First-principles data

Within harmonic transition-state theory on rev-vdW-DF2, O₃* → O₂* + O* on Ru(101̄5) precovered with 8.9 O/nm² (1.35 nm² of surface per periodic cell) (remark: this method missed its lab check on clean surfaces' barriers; the layer rearranges into a higher form than its reference, and a lower one may exist; the search may have missed a lower arrangement of the layer; the barrier may be far too high, as the top wasn't joined to the reactant; no saddle, as the path falls straight to the products) is found to have a log10 of the backward rate constant in site⁻¹ s⁻¹ at 300 °C and unit coverages of -10.5.

Within harmonic transition-state theory on optB88-vdW//rev-vdW-DF2, the reaction Ir(EtCp)(cod)* → Ir(cyclo[CCH2CH2CHCHCH2CH2CH])(EtCp)* + H* on Ir(100) (cod: 1,5-cyclooctadiene) (remark: the same calculation in rev-vdW-DF2 missed its lab check on barriers; an adsorbate's ring lies on the surface, and has nearly left its metal) is found to have a log10 of the backward rate constant in site⁻¹ s⁻¹ at 300 °C and unit coverages of -20.2.

the elementary step CH₃CH₂I* → CH₃CHI* + H* on F-covered Rh(111) with 9.9 preadsorbed F atoms per nm² (1.01 nm² of surface per periodic cell) was studied in harmonic transition-state theory on rev-vdW-DF2 (remark: this method missed its lab check on clean surfaces' barriers; an adsorbed state may be short-lived), where its log10 of the backward rate constant in site⁻¹ s⁻¹ at 300 °C and unit coverages equals 8.7.